Calculated properties

According to PET-MAD-S 1.6+D3(BJ) (machine-learned potential), trigonal In2AlAs3 in P3m1, #156 (remark: without LO-TO splitting) has a maximum zone-center phonon frequency (no LO-TO splitting) of 365 cm^-1.

According to DFT (LDA), tetragonal TiSnS4 in I-4, #82 (under uniaxial strain of +3% in the [001] direction) (remark: without LO-TO splitting) has a maximum zone-center phonon frequency (no LO-TO splitting) of 426 cm^-1.

According to DFT-PBE, tetragonal ordered Mg0.5Cd0.5Te in I-42d, #122 (remark: without LO-TO splitting) has a maximum zone-center phonon frequency (no LO-TO splitting) of 246 cm^-1.

According to EAM (force field), L10 NiFe in P4/mmm (+1% biaxial strain in the (001) plane) (remark: without LO-TO splitting) has a maximum zone-center phonon frequency (no LO-TO splitting) of 518 cm^-1.

At the PET-OMat-S (machine-learned potential) level, CuAu-ordered In0.5Ga0.5Sb in P-4m2, #115 (under uniaxial strain of -2% in the [110] direction) (remark: without LO-TO splitting) shows a maximum zone-center phonon frequency (no LO-TO splitting) of 193 cm^-1.

According to PBE+D3, ZnIn2S4 in I-4 (remark: without LO-TO splitting) has a maximum zone-center phonon frequency (no LO-TO splitting) of 327 cm^-1.

According to DFT-PBEsol, tetragonal La2S2Te in I4/mmm, #139 (at p = 2 GPa) (remark: without LO-TO splitting) has a maximum zone-center phonon frequency (no LO-TO splitting) of 319 cm^-1.

At the DFT (LDA) level, rhombohedral ordered Hg0.5Zn0.5Te in R3m, #160 (remark: without LO-TO splitting) shows a maximum zone-center phonon frequency (no LO-TO splitting) of 180 cm^-1.

At the MACE-MPA-0 (machine-learned potential) level, rhombohedral VMoN2 in R-3m, #166 (remark: without LO-TO splitting) shows a maximum zone-center phonon frequency (no LO-TO splitting) of 460 cm^-1.

According to DFT-PBE, TaTe4 in P4/mcc (-2.4% biaxial strain in the (001) plane) (remark: without LO-TO splitting) has a maximum zone-center phonon frequency (no LO-TO splitting) of 178 cm^-1.

According to PW91, wurtzite cadmium selenide in P6_3mc, #186 ((0001) plane strained biaxially by +0.8%) (remark: without LO-TO splitting) has a maximum zone-center phonon frequency (no LO-TO splitting) of 182 cm^-1.

According to DFT-r2SCAN, trigonal ordered Sn0.25Si0.75 in P3m1, #156 (remark: without LO-TO splitting) has a maximum zone-center phonon frequency (no LO-TO splitting) of 467 cm^-1.